First-principles data

formula  symmetry  system  theory  remark  result  experiment
SrCa3F8  Pm-3m  +2% uniaxial strain along [111]  PBEsol  -  static dielectric constant 8  -
rocksalt NbC  Fm-3m  -  PBE  -  density of states within about 0.2 eV of the Fermi level 0.372 states/eV per atom; mean Fermi velocity 8.009 10⁵ m/s  -
RbNaCuBr4  I-4m2  -  PET-OMat-S (machine-learned potential)  without LO-TO splitting  highest zone-center phonon 211 cm⁻¹  -
MoPt5  Cm  -  PET-OMat-S (machine-learned potential)  -  formation energy -0.2 eV per atom  -
SrLaFeO4  Cmcm  -  PBE  -  magnetic moment 0.5 μB per atom  -
FeGaGe  Fddd  -  PBE  -  magnetic moment 0.4 μB per atom  -
CsCl-type RbBr  -  -  GW (G₀W₀@PBE)  -  calculated band gap 6.5 eV  RbBr (rock salt, Fm-3m): band gap = 7.2 eV (mostly low-temperature values)
Cs2MoNaF6  Fm-3m  +2.4% biaxial (111) strain at constant perpendicular cell length  PBE  -  largest spin moment on one atom 1.719 μB; energy relative to the unstrained cell 4.801 meV/atom; mean in-plane stress, positive in tension 1.649 GPa  -